First-principles data

Sr6Pd3Ga (P21/m) was studied in DFT-r2SCAN, where its Pd–Ga nearest-neighbor distance equals 2.60 Å, its d_NN(Pd–Pd) equals 2.86 Å and its Sr–Pd nearest-neighbor distance equals 2.99 Å.

ScAuAl (P-62m) was studied in DFT-r2SCAN, where its theoretical band gap equals 0.0 eV.

Within DFT-r2SCAN, Al8BC5 (R-3m) is found to have a density of states at the Fermi level of 0.22 per eV per atom.

CaAlC (R-3m) was studied in r2SCAN+rVV10, where its absorptive part of the interband relative permittivity at 0.5 eV equals 23, its absorptive part of the interband relative permittivity at 0.75 eV equals 11, its absorptive part of the interband relative permittivity at 1 eV equals 4.8, its absorptive part of the interband relative permittivity at 1.25 eV equals 6.6, its absorptive part of the interband relative permittivity at 1.5 eV equals 5.7 and its absorptive part of the interband relative permittivity at 2 eV equals 6.3.